crystal  symmetry  system  theory  remark  E_surf [J m⁻²]
silver thioaluminate (AgAlS2)  P3m1  (01-11) slab  r²SCAN+rVV10  perhaps lowered by a distortion  0.59
SrPdAs  P63/mmc  (0001) slab  r²SCAN+rVV10  -  1.27
CaY2Cu3Si3  P-6m2  (0001) slab  DFT (r2SCAN)  -  1.17
CsIr2Pt2Ga4  P4/mmm  (001) slab  r²SCAN+rVV10  -  0.45
CdI2-type zinc dihydroxide  -  (01-11) slab  r²SCAN+rVV10  -  0.50
CsNiAs  Pnma  (103) slab  DFT (r2SCAN)  perhaps lowered by a distortion  0.33
potassium hexachloroplumbate(IV) (K2PbCl6)  P-31m  (0001) slab  r²SCAN+rVV10  -  0.05
ZrSiS4  P-1  (010) surface  r²SCAN+rVV10  -  0.27